DFT results

Within N12, BaAs2O6 in C2/c (remark: doubtful: it includes the strain energy of another functional's geometry) is found to have an E_f of -1.78 eV atom⁻¹.